| crystal | space group | system | method | remark | result |
|---|---|---|---|---|---|
| YCu₃P₂ | C2/m, #12 | (001) surface, 12.7 Å thin film | r²SCAN | - | calculated band gap 0.00 eV |
| Ta5W4 | I4/mmm | - | PET-OMAD-S (machine-learned potential) | - | volume 16.7 Å³ per atom |
| AlB2-type yttrium disilicide | - | Zn_Si, 1-in-16 replacement | rVV10 | doubtful: it includes the strain energy of another functional's geometry | substitution energy -0.80 eV |
| Rh8Al7Sb | I4/mmm | close pair | r²SCAN | - | density of states within about 0.4 eV of the Fermi level 0.337 states/eV per atom |
| NiAs-type TiSe | P63/mmc | Pb substituting for Ti, 1 in 18 | r²SCAN | - | lattice constant a 3.493 Å; lattice constant c 6.812 Å; mean distance from the doped site to its 6 nearest neighbours 2.863 Å; change in volume per atom 4.907 % |
| Cr4Al | - | (110) film, about 9 Å thick ({310} on the underlying cubic axes), with Mn for the outermost Cr | SOGGA | doubtful | calculated band gap 0.00 eV |
| barium iron niobate | Fm3̄m, #225 | V_Fe⁰, supercell size: 40 atoms | PBEsol | not the ground state; doubtful: the moment doesn't fit the electron count, so bands are partly filled on this k-mesh | net spin moment of the cell 11.33 μB; largest spin moment on one atom 3.019 μB |
| MgIn₂Po₄ | I4̄2m, #121 | (101) surface, 5.7 Å thin film | r2SCAN+D3(BJ)-ATM | - | ionization energy 5.40 eV |
| Nb₄GaGe | P4/mcc, #124 | (101) surface, 8.0 Å thin film | r2SCAN+SOC | - | density of states within about 0.2 eV of the Fermi level 0.774 states/eV per atom |
| ordered MoS₀.₅Te₁.₅ | P3m1, #156 | V_Te⁰ (site 3 of 3), vs. pure elements, 24 atoms/cell | MS-B86bl | doubtful: it includes the strain energy of another functional's geometry | formation energy 2.31 eV |
| HfNiGa | P6̄2m, #189 | (101̄0) surface, 5.9 Å thin film | r2SCAN+SOC | doubtful: it includes the strain energy of another functional's geometry | surface energy 2.42 J/m² |
| MgAg₂Ga₅ | Pbam, #55 | - | r²SCAN | - | density of states within about 0.4 eV of the Fermi level 0.306 states/eV per atom |
| β-CoGa | - | - | vdW-DF2 | - | density of states within about 0.4 eV of the Fermi level 0.633 states/eV per atom |
| SrMg₂O₃ | Immm, #71 | (100) surface, 6.7 Å thin film | HISS+SOC | - | calculated smallest direct gap 4.329 eV |
| V₂Rh₉Al | P4/mmm, #123 | - | HSE06 | - | density of states within about 0.4 eV of the Fermi level 0.504 states/eV per atom |
| Sr3Al3Si2NbO14 | P321 | - | MS-B86bl | - | formation energy -2.94 eV per atom |